First-principles data

formula, symmetry, system, theory, D(E) averaged from about 0.2 eV below to about 0.2 eV above E_F [states/eV per atom]
Al5FeHf, P4/mmm, at 5 GPa, GGA-PBEsol, 0.377
BiSbSTe2, Imm2, -, r²SCAN, 0.543